We ran r²SCAN on HSE06 geometries on Zn at the Sn position in cassiterite (tin(IV) oxide) (charge -1, spin 1/2, about Cs symmetry, nucleus: Sn with 6 O at 2.06 to 2.07 Å, 3.72 Å from the atom with the most spin) (remark: the isotropic part lacks core polarization) and found that its isotropic ¹¹⁹Sn hyperfine coupling a is 15.1 MHz and its axial ¹¹⁹Sn hyperfine coupling b (A∥ = a + 2b) is -0.41 MHz.